When the antipolar Pbca phase of ZrO2 with 3.12% of the cations replaced by Ga, another 3.12% by Sc and 1.56% of the O atoms removed for charge compensation (zero stress, one Zr30GaScO63 special quasirandom structure (SQS)) is calculated with HSE06 on r2SCAN+rVV10 geometries (remark: not checked against measurements), the calculated VBM–CBM gap (counting any defect levels) is 5.2 eV.
When magnesium- and hafnium-codoped wurtzite GaN, with 16.7% and 16.7% of cation sites occupied, respectively (zero stress, one Ga32Mg8Hf8N48 special quasirandom structure (SQS)) is calculated with HSE06 (remark: this method missed its lab check), the calculated VBM–CBM gap (counting any defect levels) is 2.9 eV.
When B-doped layered hexagonal Al0.67Sc0.33N (8.33% of cation sites, layers held flat) (epitaxially strained to the (0001) plane of the wurtzite phase at +3% biaxial strain, single Al28Sc16B4N48 SQS) is calculated with PBEsol (remark: the same calculation in HSE06 missed its lab check), the calculated VBM–CBM gap (counting any defect levels) is 1.6 eV.
We ran HSE06 on r2SCAN+rVV10 geometries on vacancy-compensated Ga-doped Pca2₁ Hf0.5Zr0.5O2, Ga on 6.25% of cation sites and vacancies on 1.56% of O sites ((001)-oriented film at -1% epitaxial strain, biaxial, one Hf15Zr15Ga2O63 special quasirandom structure, uniform switching in which polar layers become spacers and vice versa) and found that its calculated VBM–CBM gap (at the transition state) is 5.2 eV.
We ran r2SCAN+rVV10//rev-vdW-DF2 on niobium tetrabromide in #12 (remark: on a k-mesh that can miss the band edges) and found that its calculated VBM–CBM gap is 1.1 eV.
We ran HSE06 on r2SCAN+rVV10 geometries on vacancy-compensated Ca-doped Pca2₁ ZrO2, Ca on 3.12% of cation sites and vacancies on 1.56% of O sites ((001) film with εxx = εyy = +1% in the film plane, one Zr31CaO63 SQS supercell, homogeneous reversal via space group Pbcm, O atoms traversing the cation planes) and found that its calculated VBM–CBM gap (at the transition state) is 4.6 eV.
When Ge-doped layered hexagonal Al0.75Sc0.25N with charge-compensating cation vacancies (Ge on 6.25%, vacancies on 2.08% of cation sites), layers held flat (zero stress, one Al32Sc12Ge3N48 special quasirandom structure (SQS)) is calculated with r2SCAN (remark: the same calculation in HSE06 missed its lab check), the calculated VBM–CBM gap (counting any defect levels) is 2.4 eV.
We ran HSE06 on zinc- and tin-codoped wurtzite AlN, with 25% and 25% of cation sites occupied, respectively (zero stress, one Al24Zn12Sn12N48 special quasirandom structure (SQS)) (remark: this method missed its lab check) and found that its calculated VBM–CBM gap (counting any defect levels) is 1.8 eV.
When wurtzite ZnO with Be on 4.17% of the cation sites (stress-free, one quasi-random Zn46Be2O48 cell) is calculated with HSE06 on r2SCAN+rVV10 geometries (remark: this method missed its lab check), the calculated VBM–CBM gap (counting any defect levels) is 2.7 eV.
We ran LDA on a rutile cell of 8 TiO2 formula units in which 2 La and 1 Mo occupy Ti sites (most stable of the configurations tested, unstressed, P1 space group) (remark: not checked against measurements; the rutile cell is partly reconstructed) and found that its calculated VBM–CBM gap is 2.4 eV.
When antipolar orthorhombic (Pbca) HfO2 with Al on 6.25% of the cation sites, compensating vacancies on 1.56% of the O sites and uncompensated vacancies on 1.56% of the O sites (stress-free, one quasi-random Hf30Al2O62 cell) is calculated with HSE06 on r2SCAN+rVV10 geometries (remark: not checked against measurements), the calculated VBM–CBM gap (counting any defect levels) is 2.4 eV.
We ran HSE06 on r2SCAN+rVV10 geometries on layered hexagonal (held flat) AlN with Sc on 27.1% of the cation sites (clamped to the wurtzite phase's (0001) plane at +1% biaxial strain, one quasi-random Al35Sc13N48 cell) (remark: this method missed its lab check) and found that its calculated VBM–CBM gap (counting any defect levels) is 2.8 eV.